formula; symmetry; case; method; remark; result
wurtzite GaN; P63mc; In on Ga's site next to interstitial F, charge 0, spin 1/2, about C1 symmetry, nucleus: F with 2 Ga at 1.86 to 2.01 Å, part of the defect, 2.19 Å from the atom with the most spin; PBEsol on HSE06 geometries; this charge is never the stable one; net spin on the atom (in its Voronoi cell) 0.082 electrons
diamond-cubic germanium; -; Ga(Ge)-N(Ge) pair, at the measured lattice, charge -1, spin 1/2, about C3v symmetry, nucleus: Ga with 1 N at 2.14 Å and 3 Ge at 2.48 Å, part of the defect, 3.4 Å from the atom with the most spin; PBEsol on HSE06 geometries; "the cell is far too small for this state; sensitive to the k-mesh"; net spin on the atom (in its Voronoi cell) 0.019 electrons
boron nitride; F4̄3m; Si(B)-V(N) pair, charge +1, spin 1/2, about Cs symmetry, nucleus: Si with 3 N at 1.76 to 1.81 Å, part of the defect, 2.27 Å from the atom with the most spin; PBEsol on HSE06 geometries; -; net spin on the atom (in its Voronoi cell) 0.169 electrons
beta-trisilicon tetranitride; P6₃/m; P(Si)-Ti(Si) pair, charge 0, spin 1/2, about C1 symmetry, nucleus: Ti with 4 N at 1.91 to 1.98 Å, part of the defect and with the most spin; DD-PBE0 on HSE06 geometries; -; net spin on the atom (in its Voronoi cell) 0.827 electrons
ZB gallium(III) arsenide; -; O(As)-Si(Ga) pair, charge -1, spin 1/2, about Cs symmetry, nucleus: Ga with 4 As at 2.46 to 2.48 Å, 4.48 Å from the atom with the most spin, mean of 2 alike; r2SCAN on HSE06 geometries; this charge is never the stable one; net spin on the atom (in its Voronoi cell) 0.029 electrons
hafnium zirconate; Pc; Ta(Hf)-Y(Zr) pair, polar orthorhombic phase, Hf and Zr in alternate (001) planes, charge +1, spin 1/2, about C1 symmetry, nucleus: Y with 8 O at 2.19 to 3.02 Å, part of the defect, 2.38 Å from the atom with the most spin; PBEsol on HSE06 geometries; a lower, rearranged state exists; net spin on the atom (in its Voronoi cell) -0.002 electrons
zinc-blende SiGe; F-43m; P on Ge's site next to Sb on Si's site, an ordered alloy, charge +1, spin 1/2, about C3v symmetry, nucleus: Ge with 4 Si at 2.39 to 2.40 Å, 8.19 Å from the atom with the most spin, mean of 3 alike; PBEsol on HSE06 geometries; -; net spin on the atom (in its Voronoi cell) 0.015 electrons
3C-SiC; F-43m; Ni on Si's site, 3C polytype, charge 0, spin 1, about Cs symmetry, nucleus: Si with 4 C at 1.88 to 1.90 Å, 3.09 Å from the atom with the most spin; HSE; -; "net spin on the atom (in its Voronoi cell) 0.003 electrons; net s spin on the atom (in its PAW sphere) 0.002 electrons; net p spin on the atom (in its PAW sphere) 0.003 electrons; net d spin on the atom (in its PAW sphere) -0.002 electrons"
wurtzite aluminium nitride; P6₃mc; Be(Al)-Ti(Al) pair, charge +1, spin 1/2, about Cs symmetry, nucleus: Ti with 4 N at 1.91 Å, part of the defect, 5.0 Å from the atom with the most spin; PBEsol on HSE06 geometries; -; net spin on the atom (in its Voronoi cell) 0.006 electrons
monoclinic hafnium dioxide; -; Y(Hf)-Hᵢ pair, charge +1, spin 1/2, about C1 symmetry, nucleus: Hf with 7 O at 2.06 to 2.19 Å, 2.17 Å from the atom with the most spin; PBEsol on HSE06 geometries; -; net spin on the atom (in its Voronoi cell) -0.011 electrons
monoclinic ZrO2; P21/c; F on O's site next to Ga on Zr's site, charge +1, spin 1/2, on the O site with 3 Zr at a mean 2.09 Å, about C1 symmetry, nucleus: Ga with 5 O at 1.90 to 2.12 Å, part of the defect, 2.12 Å from the atom with the most spin; DD-PBE0 on HSE06 geometries; a lower, rearranged state exists; net spin on the atom (in its Voronoi cell) -0.008 electrons
hafnium orthosilicate; I4₁/amd; Al(Si)-N(O) pair, charge +3, spin 1/2, about C1 symmetry, nucleus: Hf with 8 O at 2.00 to 2.41 Å, 3.29 Å from the atom with the most spin; DD-PBE0 on HSE06 geometries; -; net spin on the atom (in its Voronoi cell) 0.015 electrons
bixbyite yttrium(III) oxide; -; N(O)-Si(Y) pair, charge +3, spin 1/2, on the Y site with 6 O at a mean 2.28 Å, about C1 symmetry, nucleus: Si with 3 O at 1.64 to 1.66 Å and 1 N at 1.81 Å, part of the defect, 1.81 Å from the atom with the most spin; DD-PBE0 on HSE06 geometries; -; net spin on the atom (in its Voronoi cell) 0.002 electrons
hexagonal La2O3; P-3m1; Si on La's site next to a vacancy of La, charge -1, spin 1/2, about C1 symmetry, nucleus: La with 7 O at 2.37 to 3.04 Å, 3.04 Å from the atom with the most spin; DD-PBE0 on HSE06 geometries; this charge is never the stable one; net spin on the atom (in its Voronoi cell) 0.000 electrons
wurtzite ZnO; P63mc; Pd on Zn's site, charge 0, spin 1, about Cs symmetry, nucleus: Pd with 4 O at 2.12 to 2.14 Å, part of the defect and with the most spin; PBEsol on HSE06 geometries; -; net spin on the atom (in its Voronoi cell) 1.214 electrons
periclase (magnesia); -; Ga(Mg)-Sc(Mg) pair, charge +1, spin 1/2, about C2v symmetry, nucleus: Sc with 6 O at 2.09 to 2.12 Å, part of the defect, 3.07 Å from the atom with the most spin; HSE; this charge is never the stable one; "net spin on the atom (in its Voronoi cell) 0.001 electrons; net p spin on the atom (in its PAW sphere) -0.001 electrons; net d spin on the atom (in its PAW sphere) -0.004 electrons"